DFT results

Q: What does optB88-vdW//rev-vdW-DF2 give for the reaction Ru(CH2CHCHCH2)(PhEt)* + O* → Ru(PhEt)* + CH2CHCHCH2O* on Ru(0001) (PhEt: ethylbenzene) (remark: the same calculation in rev-vdW-DF2 missed its lab check; only an estimate, as no saddle converged)?
A: The transition-state energy relative to the separately adsorbed reactants is 2.00 eV.

Q: What does RPBE//rev-vdW-DF2 give for the reaction SiF* + H* → HF* + Si* on Mo(110)?
A: The transition-state energy relative to the separately adsorbed reactants is 2.57 eV.